First-principles data

transition-state theory on rev-vdW-DF2//r2SCAN+rVV10 run on Cu₂O(100) with 5.6 bridging OH/nm² (model of native copper oxide), reaction Hf(NMe2)4 → Hf(NMe2)3* + NMe2* (Hf(NMe2)4 = tetrakis(dimethylamido)hafnium) at a full inhibitor layer of aniline (bound by aniline + OH* → C6H6N* + H2O; 4.2 per nm²), less one molecule per cell,, A = 1.43 nm², P = 10 Pa (remark: not checked against measurements; a product has no bond to the surface, and might desorb; a surface atom is drawn up, over an unknown barrier; from a constrained structure, not a true saddle; the product can fall back, so it assumes a further step that takes 1 s; the top may be a constrained point on the way into the layer; with estimated vibrations) finished: log10(net TOF / s⁻¹) at 150 °C, without competing reactions = -26.3, log10(net TOF / s⁻¹) at 250 °C, without competing reactions = -22.5, log10(net TOF / s⁻¹) at 350 °C, without competing reactions = -19.9
r2SCAN+rVV10//rev-vdW-DF2 run on SiH₃N(C(CH₃)(NCH(CH₃)₂))(CH(CH₃)₂) adsorbed on the mixed Co/Si termination of CoSi(100) (remark: the same calculation in rev-vdW-DF2 missed its lab check on binding energies; some starts fell apart, so it may be short-lived; the slab's lower magnetic state isn't used) finished: ΔG_ads (harmonic approximation, 200 °C, 10 Pa) = -1.27 eV, ΔG_ads (harmonic approximation, 300 °C, 10 Pa) = -0.94 eV, ΔG_ads (harmonic approximation, 400 °C, 10 Pa) = -0.62 eV
RPBE-D3//r2SCAN+rVV10 run on SiH3(NMe2) adsorbed on amorphous SiO2 with 4.1 Si-CH3 per nm², coverage 0.69 × 10¹⁴ cm⁻², molecular state (remark: not checked against measurements; one small patch, and a learned potential made the glass) finished: E_slab+ads − E_slab − E_ads,free = -0.53 eV
ωB97M-V/SMD//B3LYP-D4 run on the first transition state in the aqueous cleavage of the Si-O bond of Si(OH)3-OSi(OH)3 (a cluster model of SiO2) by HF2⁻, 4 further explicit waters, etchant at 1 mol/L, associative path; at this point: Si-F forms finished: Si-O Wiberg bond order (bond to the leaving group) = 0.69, IAO partial charge of the central Si = 1.92 e, intrinsic atomic orbital (IAO) charge of the departing oxygen = -1.02 e, Wiberg bond index (WBI) for the incipient Si–F bond = 0.22
r²SCAN run on sinoite (Si₂ON₂), silver in an interstitial position (Agᵢ) (remark: this charge state isn't settled) finished: QTAIM charge of the Ag atom with the defect in the -2 charge state = -0.15 e, QTAIM charge of the Ag atom with the defect in the -3 charge state = -0.36 e
r²SCAN run on zinc-blende InP in F-43m, Se on P's site, charge +1 finished: diagonal element of the isotropic on-site force-constant matrix of Se = 6.8 eV/Å²
ωB97X-D3(BJ) run on gaseous ZrCl2(NH2)⁺, singlet, cation of: amidodichlorozirconium finished: q_Hirshfeld(Zr) = 1.08 e, q_Hirshfeld per Cl atom = -0.06 e, Hirshfeld charge on the NH2 ligand = 0.03 e
GGA-PBEsol run on SnNi₂Sc₂ in P4/mbm, No. 127, r2SCAN-relaxed structure finished: ρλ along the a axis at constant λ = 17.4 ×10⁻¹⁶ Ω m², (ρ₀λ)_c, constant mean free path = 7.73 ×10⁻¹⁶ Ω m², resistivity scaling figure of merit ρλ (constant-λ approximation, from orientation-averaged σ) = 12.3 ×10⁻¹⁶ Ω m²
r2SCAN+rVV10 run on antipolar o-HfO₂ (100) film (Pbca, freestanding, 6 cation layers thick), Miller indices based on a 10.0 × 5.2 × 5.0 Å unit cell, each surface carrying 2 extra O in peroxide form per 26 Å² cell (remark: not checked against measurements) finished: average metal–oxygen bond distance for O bonded to 4 cations on the side with the lower vacuum level = 2.17 Å, average Bader charge of 4-fold cation-coordinated oxygen at the lower-vacuum-level surface = -1.29 e, mean bond length of peroxide O bound to 2 cations (at the face with the lower vacuum level) = 2.32 Å, mean Bader charge of peroxide O bound to 2 cations (at the face with the lower vacuum level) = -0.69 e
HSE06 on r2SCAN+rVV10 geometries run on 180° domain wall on the (100) plane of Pca2_1 Hf₀.₅Zr₀.₅O₂, with the tetragonal pattern reversed and the polar layers shifted by half a cell, cations ordered in planes that alternate along c (remark: not checked against measurements) finished: computed electronic band gap (of a single domain, on the supercell's k-mesh) = 5.62 eV, computed electronic band gap (with the walls, on the supercell's k-mesh) = 5.39 eV, VBM shift relative to a single domain = 0.10 eV, Ec − Ec(single domain) = -0.13 eV
RPBE ΔSCF on r2SCAN+rVV10 geometries run on Ru(0001) with one hcp-bound O atom per four top-layer Ru atoms (2×2 periodicity), Br atom (bonded to 3 Ru of the surface; one of 2 alike) of reacted Br2 (split into 2 × Br (on Ru)), adsorbed at an areal density of 0.99/nm² (remark: not checked against measurements; other products may be lower) finished: ΔBE(Br 3d5/2) relative to Br-bonded Br in Br₂ gas, after adding the adsorbate-free surface work function Φ = -3.35 eV
a mean-field microkinetic model on rev-vdW-DF2 (worse than guessing on published processes) run on thermal ALD process for WSi₂ with WCl₆ as the first precursor and Si₃H₈ as the second reactant on Si-terminated tetragonal WSi₂(112), doses: 10 Pa for 2 s then 100 Pa for 10 s, with 5 s purges (remark: this model missed its lab check; some by-products' volatility is assumed; whether it grows is reversed if a metal atom can join or leave the film with one halogen; saturation is unsure, as dense layers rebuild the surface; no growth of WSi2, with solid WCl3 favoured; that may be false, as this functional puts deposition too far uphill; not yet steady) finished: net Si atom uptake per ALD cycle at 100 °C = 0.00 atoms/nm², net W atom uptake per ALD cycle at 100 °C = 0.00 atoms/nm²
CCSD(T)//ωB97X-D3(BJ) run on dissociative electron capture by gaseous ClCO to give CCl⁻ and atomic oxygen (remark: not checked against measurements) finished: thermochemical threshold at 0 K = 5.98 eV
r2SCAN + harmonic transition-state theory run on TiSi₂ in Cmcm, No. 63, interstitial oxygen (Oᵢ) diffusion, fastest diffusion direction [001], 1 bar O₂, dilute limit assumed, compound formation neglected (remark: not checked against measurements; reaching this path from the most stable site may cost more; beyond the dilute limit, so only a formal value) finished: base-10 logarithm of the permeability in atoms per meter per second at 100 °C = 17.0, base-10 logarithm of the permeability in atoms per meter per second at 400 °C = 17.2, base-10 logarithm of the permeability in atoms per meter per second at 800 °C = 17.4
rev-vdW-DF2 run on the reaction SiClCH3* → CH3* + SiCl* on Si-terminated Mo3Si(110) finished: transition-state C–Si bond length for the bond being broken = 2.65 Å, absolute value of the transition-state imaginary frequency, frozen slab = 81 1/cm, transition-state net Bader charge of the adsorbate = -0.36 e, zero-point energy correction to the forward activation energy = -0.02 eV
r2SCAN on r2SCAN+rVV10 geometries run on bare NiSi (010) substrate (Pnma axes, b < a, c), S atom (bonded to C, and to Si and Ni of the surface) of intact adsorbed COS, adsorbed at an areal density of 0.89/nm² (remark: the thin slab distorts; the surface is metastable, as it has a lower form) finished: Bader charge on S in the ground state = -0.33 e, QTAIM charge of S in the presence of the core hole, including the hole's charge = -0.33 e, number of electrons gained by the adsorbate on core-hole formation from Bader analysis, which overestimates the charge transfer = 0.80
LAK on r2SCAN geometries run on melt-quenched amorphous InGaZnO₄ (quench rate 270 K/ps), H atom (of a hydroxyl; nearest O at 0.978 and 1.86 Å; its O has Zn at 2.03 Å (which has 4 O), In at 2.21 Å (6 O), In at 2.62 Å (6 O)) at an O vacancy holding two H (charge +2; as one H on metal and a hydroxyl; the missing O was bonded to 1 In, 1 Ga and 2 Zn; nearest metals Ga at 1.8 Å, Zn at 2.1 Å, In at 2.3 Å, Zn at 2.5 Å and Zn at 3.3 Å) (remark: such values missed their lab check, which had only other elements; a learned potential made the glass) finished: ²H QCC (C_Q) = 0.255 MHz, EFG asymmetry parameter η = 0.06
PBEsol on r2SCAN+rVV10 geometries run on free-standing (111) slab of monoclinic (P21/c) ZrO₂ with 5 cation layers, NH substituted for O on both faces, 2 per face per 49 Å² cell (remark: not checked against measurements; sensitive to the arrangement of H) finished: absolute value of the vacuum-level discontinuity across the film = 0.00 eV
r2SCAN-D4//ωB97X-D3(BJ) run on the gas-phase insertion MoO2Br2 + SiF2 → MoO2(SiBrF2)Br (remark: the same calculation in ωB97M-V missed its lab check on activation energies; a lower saddle may exist; part of the path wasn't followed, so the barrier may be higher) finished: singlet TS enthalpy at 298 K with respect to the isolated reactants = -1.4 kJ/mol
ωB97X-D3(BJ) run on the transition state of the gas-phase ligand exchange TiCpCl3 + Al(CH3)3 → Ti(CH3)CpCl2 + Al(CH3)2Cl, singlet path, step 1 of 2 finished: Ti–Cl distance (bond broken in the reaction) = 2.36 Å, Mayer bond order of the reaction's scissile Ti–Cl bond = 0.78, Al–C distance (bond broken in the reaction) = 2.00 Å, Mayer bond order of the reaction's scissile Al–C bond = 0.87, titanium–carbon distance for the bond that the reaction forms = 2.95 Å, Mayer bond order of the new Ti–C bond made by the reaction = 0.22
ωB97M-V//ωB97X-D3(BJ) run on gas-phase ion-pair formation e⁻ + ZrF3(NMe2) → ZrF2(NMe2)⁺ + F⁻ + e⁻ (remark: not checked against measurements) finished: thermochemical threshold at 0 K = 9.99 eV
r2SCAN+rVV10 run on vacuum-separated Hf₀.₅Zr₀.₅O₂ (110) slab containing 6 cation planes and constructed from the tetragonal structure (space group P42/nmc), orientation given in the axes of a 3.6 × 3.6 × 5.2 Å cell, Hf planes alternating with Zr planes, 2 NH₃ per surface, in-plane cell area 26 Å² (remark: not checked against measurements; it may have no barrier to the lower form; only metastable) finished: effective CN in cation plane 1, numbered from the surface inward and averaged over both faces = 6.7, effective CN in cation plane 2, numbered from the surface inward and averaged over both faces = 6.6, effective CN in cation plane 3, numbered from the surface inward and averaged over both faces = 6.8
r2SCAN+rVV10 run on bulk ScF3 in Pm-3m, etch reaction ScF3(s) + 2 HNMe2(g) → ScF(NMe2)2(g) + 2 HF(g) finished: net reaction energy per atom removed = 6.37 eV
PBEsol on r2SCAN+rVV10 geometries run on perovskite CaHfO3, stress-free, space group Pnma, pseudocubic axes a ≤ b ≤ c (remark: not checked against measurements) finished: site-averaged aa component of the Ca Born effective charge tensor = 2.36 e, bb component of the Born effective charge tensor averaged over Ca sites = 2.45 e, average Born effective charge of Ca along the c axis = 2.45 e, site-averaged aa component of the Hf Born effective charge tensor = 5.55 e, bb component of the Born effective charge tensor averaged over Hf sites = 5.63 e, average Born effective charge of Hf along the c axis = 5.63 e
DD-RSH-CAM + a hydrogenic model with r2SCAN's band mass run on orthorhombic Ta₃N₅, silicon in an interstitial position (Siᵢ) (remark: a lower state may be missing; this method missed its lab check) finished: E(+/0) - E_VBM = 2.30 eV, E_CBM - E(+/0) = 0.00 eV
r2SCAN+rVV10//rev-vdW-DF2 run on NbF₅ in C2/m, No. 12 (remark: has imaginary modes; on a k-mesh that can miss the band edges) finished: computed electronic band gap = 5.44 eV
rev-vdW-DF2 run on the reaction TiCpCl2* + AlH(CH3)2Cl* → TiHCpCl2* + Al(CH3)2Cl* on Al-terminated γ-TiAl(110) (remark: this method puts whole depositions too far uphill; a bond is so stretched that an adsorbate may be little more than its pieces) finished: energy of reaction with all species adsorbed separately = -0.22 eV
RPBE//rev-vdW-DF2 run on Al(CH₃CH(CH₂)CH₃)2* + RuCl₄* → Al(CH₃CH(CH₂)CH₃)2Cl* + RuCl₃* on the Al-terminated RuAl(100) surface (remark: the barrier may be too low, as DFT didn't follow the whole path) finished: activation energy relative to the separately adsorbed reactants = 0.55 eV
r²SCAN run on O-site N dopant in amorphous InGaZnO (In/Ga/Zn = 3/2/1), O site with Ga–O = 1.82 Å, Zn–O = 1.88 Å and In–O = 2.14 Å before defect formation (remark: a learned potential made the glass; not checked against measurements, and a related check on crystals missed; one site in one model) finished: O vacancy filling energy relative to ½N₂ (q = 0 empty, q = -1 filled, EF at the CBM, negative if exothermic) = 0.77 eV, O vacancy filling energy relative to ½N₂ (q = +2 empty, q = -1 filled, EF at the CBM, negative if exothermic) = 1.18 eV
r2SCAN+rVV10//rev-vdW-DF2 run on reaction Al(iPr-amd)Cl* → AlCl* + iPr-amd* on Al/Co-terminated CoAl(110), iPr-amd: N,N'-diisopropylacetamidinate (remark: this method puts whole depositions too far uphill; the program warned about an electronic state; the slab's lower magnetic state isn't used) finished: energy of reaction with all species adsorbed separately = 0.19 eV
RPBE//r2SCAN+rVV10 run on initially clean Cu(111) after adsorption of 9.1 Br atoms per nm², surface area of 0.66 nm² per cell (remark: a rebuilt layer, which a real surface needn't reach; r2SCAN+rVV10 missed its lab check on level shifts) finished: electronic work function = 6.16 eV, shift in work function (ΔΦ) caused by the surface modification = 1.50 eV
HSE run on a Si vacancy near the interface of SiO2 on 4H-SiC(11-20), 6.8 Å into the 4H-SiC from interface 2, at a site bonded to 4 C (remark: one site in one model; one charge is only metastable; this method missed its lab check) finished: ε_vert(-3 → -4) − E_VBM of 4H-SiC = 3.65 eV, reorganization energy in the final charge state, q = -3 → -4 = 0.41 eV, ε_vert(-4 → -3) − E_VBM of 4H-SiC = 2.85 eV, reorganization energy in the final charge state, q = -4 → -3 = 0.38 eV, ΔQ = (Σ mi ΔR_i²)^½ between charge states -3 and -4 = 0.8 amu^½ Å